cubic MgCr2Se4 [Fd-3m, cubic] by PBEsol+U -> net spin moment 0.86 μB per atom
tolbachite (copper dichloride), ultrathin sheet, layer count 2 by DFT (LDA) -> net spin moment 0.25 μB per atom
orthorhombic TiVMn2B2 [Fmm2, orthorhombic] by DFT (PBEsol) -> net spin moment 0.10 μB per atom
monoclinic MnFeP2S6 [C2, monoclinic], ultrathin sheet, layer count 2 by DFT (LDA) -> net spin moment 0.79 μB per atom